1. U2W [I4/mmm, tetragonal]: rMS-RPBEl theoretical band gap 0.00 eV